With r2SCAN+rVV10, we obtain for a slab model of the orthorhombic Pca21 ZrO2 (101) surface (free-standing, 8 cation layers) (c as the polar axis, 1×2 slab, 1 O²⁻ removed from the negative side and placed on the positive side in each 74 Å² cell) (remark: not checked against measurements) a transverse surface stress (90° to the 5.06 Å cell axis, tensile > 0) of 4.69 N/m and a surface shear stress magnitude along the 5.06 Å cell vector of 0.03 N/m.